At the HISS level, InGaS2 [P21/m] shows a calculated smallest direct gap of 2.232 eV.
At the BEEF-vdW level, Sc10SbAs7Se2 [Pm] (remark: doubtful: it includes the strain energy of another functional's geometry) shows an energy of mixing from Sc5Sb4Se and Sc5As4Se in the I4/m structure of 12.42 meV/atom.
According to HSE06 hybrid DFT, Mn substituting for Ni in TaNbNi [Fmmm] (1 in 12) has a density of states within about 0.4 eV of the Fermi level of 0.716 states/eV per atom.
At the HSEsol level, a neutral Sn-on-Ag antisite (site 1 of 7) in AuAg12Sn3 [Amm2] (32-atom cell) shows a density of states within about 0.4 eV of the Fermi level of 0.234 states/eV per atom.
According to DFT (PBEsol), a neutral Ti-on-Sr antisite (TiSr) in ordered SrZr0.5Ti0.5O3 [I4/m] (periodic cell with 30 atoms) (remark: doubtful: the moment doesn't fit the electron count, so bands are partly filled on this k-mesh) has a calculated widest gap near the Fermi level of 2.684 eV and a calculated gap between filled and empty levels of 0.000 eV.
According to HSE06 hybrid DFT, a neutral vacancy on the O sublattice (VO) (site 7 of 8) in Cd3In2GeO8 [Cm] (28-atom supercell, elemental reference states) (remark: doubtful: it includes the strain energy of another functional's geometry) has a defect formation energy of 3.05 eV.
At the r2SCAN meta-GGA level, Cs2CaMgBi2 [P-4m2] shows a mean electron mass of 0.14 electron masses.
At the DFT (PBEsol) level, CaPtPdGe2 [I-4m2] shows a density of states within about 0.4 eV of the Fermi level of 0.514 states/eV per atom.
According to DFT (PBEsol), a (100)-oriented Fe4Pt4Ni surface [I4/mmm] (t_film = 16.1 Å) has a net moment of 1.51 μB per atom.
At the TPSS level, Ca4GeS5 [I4] shows a calculated band gap of 2.18 eV.
According to PET-OMat-S (machine-learned potential), the (10-11) surface of Pt7Ag6 [R-3m] (9.0 Å film) has a surface energy of 1.10 J/m².
At the r2SCAN meta-GGA level, the (10-11) surface of BaBi2O6 [P-31m] (14.8 Å film) shows a surface energy of 0.70 J/m².
At the r2SCAN meta-GGA level, a (010)-oriented TiNiCu2 surface [P21/m] (t_film = 7.5 Å) shows a surface energy of 2.02 J/m².
At the r2SCAN meta-GGA level, a Ca-for-Cu substitution (CaCu) in stannite Cu2CdSnS4 (1/8 substitution) shows a substitution energy of -2.08 eV.
According to DFT-LDA, the (110) surface of MgPdAuZn [F-43m] (13.3 Å film) has a work function of 4.64 eV.
According to DFT (PBEsol), Ir2RhCo3 [P3m1] (remark: without LO-TO splitting) has a top optical phonon of 278 cm⁻¹.
At the HSE06 hybrid DFT level, a (10-10)-oriented La4AgZn2Al surface [R-3m] (t_film = 6.1 Å) shows a work function of 3.02 eV.
At the r²SCAN+SOC level, V15Rh [Pm-3m] shows a density of states within about 0.4 eV of the Fermi level of 1.383 states/eV per atom.
According to TPSS, In3GaP4 [Pm-3m] (remark: doubtful: it includes the strain energy of another functional's geometry) has an energy of formation of 0.01 eV per atom.
According to HSE06 hybrid DFT, a (010)-oriented Ta5W surface [Cmmm] (t_film = 13.8 Å) has a work function of 4.94 eV.
According to HSE06 hybrid DFT, a (010)-oriented TaO2 surface [P21/c] (t_film = 7.2 Å) has a mean distance to the nearest neighbour of 1.917 Å, a distance between the film's outermost nuclei of 6.899 Å and a shortest distance between two atoms of 1.855 Å.
At the HSE06 hybrid DFT level, Cd4HgSeTe4 [Cm] shows a shortest distance between two atoms of 2.663 Å.
At the r²SCAN+D3(BJ)-ATM level, a Mg-for-Al substitution (MgAl) (site 3 of 3) in MoAl5 [P6322] (1/40 substitution) shows a density of states within about 0.4 eV of the Fermi level of 0.186 states/eV per atom.
According to r²SCAN+SOC, the (110) surface of Y4HfN5 [I4/m] (5.3 Å film) has a density of states within about 0.2 eV of the Fermi level of 0.287 states/eV per atom.
At the DFT-LDA level, Bi substituting for Hf in HfPtSi [Pnma] (1 in 8) (remark: doubtful: it includes the strain energy of another functional's geometry) shows a substitution energy of 4.56 eV.
According to HSE06 hybrid DFT, a Pd-for-Ni substitution (PdNi) in BaNiO3 [P63mc] (1/6 substitution) has a calculated widest gap near the Fermi level of 3.324 eV and a calculated gap between filled and empty levels of 3.324 eV.
At the r2SCAN meta-GGA level, TiV2Sb [P42/mmc] shows a density of states within about 0.4 eV of the Fermi level of 1.143 states/eV per atom.
According to r2SCAN meta-GGA, Mo3S3I [R-3] has a lattice constant a of 9.747 Å and a lattice constant c of 10.53 Å. In the lab, Mo3S3I (R-3) shows a = 9.64, c = 10.44 Å.
At the MS1 level, the (010) surface of Pt2B [Fddd] (10.7 Å film) (remark: doubtful: it includes the strain energy of another functional's geometry) shows a surface energy of 1.64 J/m².
According to r2SCAN meta-GGA, a Cs-for-Ba substitution (CsBa) in Ba2TiRuO6 [Cmmm] (1/6 substitution) has a substitution energy of 4.75 eV.
At the HSE06 hybrid DFT level, the (100) surface of YScAs [P4/nmm] (6.1 Å film) shows a calculated band gap of 0.00 eV.
At the r²SCAN+SOC level, a (100)-oriented CaAu2Al surface [Pnma] (t_film = 3.7 Å) shows a calculated band gap of 0.00 eV.